DFT results

compound; system; functional; remark; calculated mean energy of the second-lowest spin-majority V d level within the gap, measured from the valence-band maximum [eV]; calculated bottom of the second-lowest majority-spin V d level in the gap (above the valence band edge) [eV]; calculated top of the second-lowest majority-spin V d level in the gap (above the valence band edge) [eV]; occupation of the second-lowest V d gap level in the majority-spin channel [%]; share on V of the second-lowest majority-spin V d level in the gap [%]
4H-SiC:V (P63mc, [V] = 1.3×10²¹ cm⁻³, 2.78% of Si sites); periodically repeated neutral dopants, k site coordinated by 4 C, r2SCAN lattice constants of the pristine host, site symmetry m, no SOC; TASK on r²SCAN geometries; "not checked against measurements; another form is close in energy, and other methods may prefer it"; 1.98; 1.89; 2.03; 0.0; 85